According to transition-state theory on optB88-vdW//r2SCAN+rVV10 (no better than guessing on published processes), the initial uptake of BCl3 with no inhibitor on (100)-oriented Si substrate (2×1, every dimer atom bonded to one H) relative to an amorphous SiO2 substrate (4.1 OH/nm²) (precursor pressure of 10 Pa) (remark: r2SCAN+rVV10 missed its lab check on sticking probabilities; first steps on ideal surfaces, not a film's selectivity; one patch of a glass that a learned potential made; the limits are for a further step that takes 1 s or no time; the slab has a lower form; this approach missed its lab check on selectivity) has a lower limit of log10 of the uptake rate on H-terminated Si over that on SiO2 (400 °C) of -14.5, a lower limit of log10 of the uptake rate on H-terminated Si over that on SiO2 (500 °C) of -13.9, a lower limit of log10 of the uptake rate on H-terminated Si over that on SiO2 (600 °C) of -13.8, a upper limit of log10 of the uptake rate on H-terminated Si over that on SiO2 (400 °C) of -5.4, a upper limit of log10 of the uptake rate on H-terminated Si over that on SiO2 (500 °C) of -4.7 and a upper limit of log10 of the uptake rate on H-terminated Si over that on SiO2 (600 °C) of -4.1.